DFT results

formula & symmetry & theory & result \\
\hline
Ta5Ga2As & Fmmm & r2SCAN+rVV10 & formation energy from the elements -0.41 eV atom⁻¹ \\
SrNi$_2$Ge & #194 & DFT (r2SCAN) & volumetric mass density 6.06 g cm⁻³; energy relative to competing phases 1 meV/atom; cohesive energy E$_c$ 4.16 eV atom⁻¹; DOS(E$_F$) 0.55 per eV per atom \\
CsInI2 & P21/c & strained cells' levels (r2SCAN, without spin-orbit coupling) & electron deformation potential 1.8 eV \\
TaSiAs & #129 & DFT (r2SCAN) & total magnetic moment per atom 0.00 μB per atom \\
Sr$_2$Au$_3$Bi(0 1 1) surface & #59 & DFT (r2SCAN) & vacuum work function 3.65 eV \\
BaSbSe$_2$F & #2 & r2SCAN+rVV10 & shear modulus G 15 GPa; Young's modulus E 37 GPa \\
Ba$_2$SmSbO$_6$(1 0 0) surface & #225 & DFT (r2SCAN) & surface energy γ 1.12 J m⁻² \\
chalcopyrite MgSnAs$_2$ & #122 & Boltzmann equation in r2SCAN & fractional contribution of intermode tunnelling to κ$_{ph}$ at T = 300 K from the phonon Boltzmann equation in r2SCAN 1.00 %; lattice thermal conductivity anisotropy ratio κ$_{max}$/κ$_{min}$ at 300 K (BTE, r2SCAN) 1.06; smallest eigenvalue of the κ$_L$ tensor at 300 K (r2SCAN-BTE) 13.71 W m⁻¹ K⁻¹; average relative linewidth ⟨Γ/ω⟩ at 300 K from the r2SCAN phonon Boltzmann equation 0.70 %; directionally averaged lattice contribution to the thermal conductivity at 300 K (DFT, r2SCAN) 14.0 W m⁻¹ K⁻¹ \\